Within HSE06-D3(BJ)//r2SCAN+rVV10, the reaction O-H* + InMe3 → O-InMe2* + CH4 (InMe3 = trimethylindium) at a full inhibitor layer of (dimethylamino)trimethylsilane (bound by SiMe3(NMe2) + H* → SiC3H9* + C2H7N; 2.8 per nm²), less one molecule per cell, on a-SiO₂ with a surface OH coverage of 4.1 per nm² (1.45 nm² cell) (remark: not checked against measurements; one patch of a glass that a learned potential made; the slab has a lower form) is found to have a ΔE‡ relative to the separated reactants of 0.09 eV, a barrier height measured from the adsorbed state of 0.81 eV, a TS energy on the inhibited surface relative to that on the uninhibited surface, each at its best site of 0.66 eV, a reaction energy before product desorption, relative to the separated reactants of -1.65 eV and an energy of the separated products relative to the separated reactants of -1.43 eV. the nonpolar Pbcn phase of HfO₂ with 3.12% cation-site Y and 1.56% anion-site F substitution (stress-free, one quasi-random Hf31YO63F cell) was studied in DFT-LDA (remark: not checked against measurements), where its energy difference from the polar Pca2_1 phase, E − E(Pca2_1) equals 128.2 meV per formula unit. An O atom (neighbours Ga at 1.84 Å (which has 4 O), Ga at 1.96 Å (3 O), Zn at 2.08 Å (4 O), Zn at 2.14 Å (5 O); 3.02 Å from the defect) at an O vacancy holding two H (charge 0; as two H on metals; the missing O was bonded to 1 Ga and 3 Zn; nearest metals Zn at 2.0 Å, Zn at 2.1 Å, Ga at 2.6 Å, Zn at 2.8 Å and Zn at 3.3 Å) in amorphous phase of In-Ga-Zn-O with 1:3:6 cation stoichiometry was studied in HSE06 ΔSCF on r2SCAN geometries (remark: not checked against measurements; a learned potential made the glass), where its core-electron binding energy shift ΔCEBE of O 1s from the O mean in the defect-free film equals 0.67 eV. Within r2SCAN meta-GGA, a Ga atom (bonded to 4 O; 3.24 Å from the defect) at an O vacancy holding two H (charge 0; as two H on metals; the missing O was bonded to 2 In and 1 Ga; nearest metals In at 1.8 Å, Ga at 1.8 Å, In at 2.3 Å, Ga at 3.1 Å and Ga at 3.2 Å) in amorphous phase of In-Ga-Zn-O with 1:3:2 cation stoichiometry (remark: such values missed their lab check; a learned potential made the glass) is found to have a NQCC C_Q for Ga-71 of 23.0 MHz and an asymmetry ηQ of the quadrupole coupling tensor of 0.45.